{"compound": "Ba₆Au₃Zn", "space_group": "P2₁/m, #11", "method": "r²SCAN", "V_zz(Zn) [×10²¹ V/m²]": -1.31, "EFG asymmetry parameter η at the Zn site": 0.49, "Zn quadrupolar coupling magnitude [MHz]": 3.85, "highest pure quadrupole resonance frequency of zinc [MHz]": 1.11}
{"compound": "Hg₅S₄Cl₂", "space_group": "Cm, #8", "method": "r²SCAN+rVV10", "E_above_hull [meV atom⁻¹]": 104, "atomization energy per atom [eV atom⁻¹]": 2.04, "theoretical density [g cm⁻³]": 6.86, "formation enthalpy with spin-orbit coupling [eV atom⁻¹]": -0.346}
{"compound": "ZrTi₂Ir₃", "space_group": "P4/mmm, #123", "method": "r²SCAN", "bulk modulus B_0 [GPa]": 226}
{"compound": "BaAg₂PdF₆", "space_group": "C2/m, #12", "method": "r²SCAN", "elastic tensor component C44 [GPa]": 18.4, "elastic tensor component C55 [GPa]": 22.0, "elastic tensor component C66 [GPa]": 12.8, "elastic tensor component C15 [GPa]": -18.1, "elastic tensor component C25 [GPa]": -10.6, "elastic tensor component C35 [GPa]": -14.6}
{"compound": "Ba₂GeO₂S₂", "space_group": "P2₁/m, #11", "method": "r²SCAN", "effective electron mass at 2° to the c direction [m₀]": 0.37, "CB effective mass m_e* at 2° from the a* direction [m₀]": 0.78, "electron effective mass along [010] [m₀]": 1.2}
{"compound": "Sc₄CSeS₂", "space_group": "P2/m, #10", "method": "r²SCAN", "volume [A^3/atom]": 17.2}
{"compound": "Ca₂ScTcO₆", "space_group": "P2₁/c, #14", "method": "r²SCAN", "Sc quadrupolar coupling magnitude [MHz]": 7.12, "highest pure quadrupole resonance frequency of scandium [MHz]": 1.40, "V_zz(Tc) [×10²¹ V/m²]": -9.34, "EFG asymmetry parameter η at the Tc site": 0.15, "Tc quadrupolar coupling magnitude [MHz]": 29.1, "highest pure quadrupole resonance frequency of technetium [MHz]": 4.85}
{"compound": "NaScGe₂O₆ pyroxene", "method": "r²SCAN", "elastic tensor component C44 [GPa]": 49.3, "elastic tensor component C55 [GPa]": 31.2, "elastic tensor component C66 [GPa]": 66.9, "elastic tensor component C15 [GPa]": 19.6, "elastic tensor component C25 [GPa]": 15.6, "elastic tensor component C35 [GPa]": 15.8}
{"compound": "Ti₆AuSb", "space_group": "Pm3̄, #200", "method": "r²SCAN", "titanium 3d density of states at the Fermi energy per eV per titanium atom": 0.79, "gold 5d density of states at the Fermi energy per eV per gold atom": 0.051, "antimony 5s density of states at the Fermi energy per eV per antimony atom": 0.022, "antimony 5p density of states at the Fermi energy per eV per antimony atom": 0.13}
{"compound": "La₃O₃S", "space_group": "R3̄, #148", "method": "r²SCAN", "r2SCAN gap without SOC [eV]": 0.41}
{"compound": "Mn₂SnS₄", "space_group": "Imma, #74", "method": "r²SCAN", "volume [A^3/atom]": 20.8}
{"compound": "NiAuAl₂", "space_group": "P4/mmm, #123", "method": "r²SCAN", "Al quadrupolar coupling magnitude [MHz]": 1.67, "highest pure quadrupole resonance frequency of aluminum [MHz]": 0.500}
{"compound": "SrPt₂In₇", "space_group": "I4/mmm, #139", "method": "r²SCAN", "unscreened Drude plasma frequency ħω_p [eV]": 5.66, "lowest unscreened intraband plasma energy over electric-field directions [eV]": 4.74, "lowest-energy plasmon [eV]": 12.11, "localised surface plasmon Q factor (−ε_1/ε_2) for 633 nm light": 0.46, "percentage of solar radiation absorbed by an opaque slab [%]": 27, "visible light transmittance of a 10 nm film [%]": 22}
{"compound": "Ca₂Pd₅Sb₂", "space_group": "P4/mmm, #123", "method": "r²SCAN", "resistivity–mean free path product along the worst axis [×10⁻¹⁶ Ω m²]": 17.2}
{"compound": "Sc2MgGa9", "space_group": "P4/mmm", "method": "r²SCAN", "ε_2^inter(0.5 eV)": 108, "ε_2^inter(0.75 eV)": 58, "ε_2^inter(1 eV)": 49, "ε_2^inter(1.25 eV)": 52, "ε_2^inter(1.5 eV)": 49, "ε_2^inter(2 eV)": 35}
{"compound": "Cs₃Sr₂SnBr₉", "space_group": "P3̄m1, #164", "method": "r²SCAN+rVV10", "volume [A^3/atom]": 40.7}
{"compound": "Ir3InGa2", "space_group": "P4/mmm", "method": "r²SCAN", "V_zz(In) [×10²¹ V/m²]": -5.41, "EFG asymmetry parameter η at the In site": 0.00, "In quadrupolar coupling magnitude [MHz]": 101, "highest pure quadrupole resonance frequency of indium [MHz]": 16.8, "V_zz(Ga) [×10²¹ V/m²]": -0.88, "EFG asymmetry parameter η at the Ga site": 0.00}
{"compound": "AgScZrSe₄", "space_group": "Imma, #74", "method": "r²SCAN+rVV10", "a-axis hole effective mass [m₀]": 0.30, "effective mass of holes in the c direction [m₀]": 0.53, "m_h* along b [m₀]": 0.96}
{"compound": "SrAlO(BO3)", "space_group": "Pccn", "method": "r²SCAN", "bulk modulus B_0 [GPa]": 67}
{"compound": "NiPdTe₆", "space_group": "R3̄, #148", "method": "r²SCAN+rVV10", "formation energy per atom [eV atom⁻¹]": -0.12}
{"compound": "Y₃Fe₂Ir₄", "space_group": "P1̄, #2", "method": "r²SCAN", "resistivity–mean free path product along the worst axis [×10⁻¹⁶ Ω m²]": 31.0, "spin polarization of the current [%]": -18}
{"compound": "La₂Pd₄InP₃", "space_group": "P4̄m2, #115", "method": "r²SCAN", "resistivity–mean free path product along the worst axis [×10⁻¹⁶ Ω m²]": 50.7}
{"compound": "C₁₅H₁₃N₃", "space_group": "P1̄, #2", "method": "r²SCAN+rVV10 shifted to the HSE06 gap", "refractive index at 589 nm in a direction 15° from the a axis": 1.63, "index of refraction at 589 nm for light polarized 39° from the c-axis": 2.00, "index of refraction at 589 nm for light polarized 51° from the c-axis": 2.16}
{"compound": "He", "space_group": "Fm3̄m, #225", "method": "r²SCAN+SOC", "energy separation of the spin-split valence bands [meV]": 0.00, "spin-splitting coefficient α_VB [eV Å]": 0.00, "spin splitting Δ_CB [meV]": 0.00, "conduction-band spin-splitting coefficient α [eV Å]": 0.00}